## 4H-SiC, Ta<sub>i</sub> center, 4H polytype, charge 0, spin 1/2, about C3v symmetry, nucleus: C with 4 Si at 1.79 to 2.00 Å and 1 Ta at 2.20 Å, 2.2 Å from the atom with the most spin, mean of 3 alike
DD-PBE0 on HSE06 geometries results
A<sub>iso</sub>(¹³C): 4.00 MHz
¹³C anisotropic hyperfine parameter b (A∥ = a + 2b): 4.37 MHz
Voronoi spin population of the atom: 0.063 electrons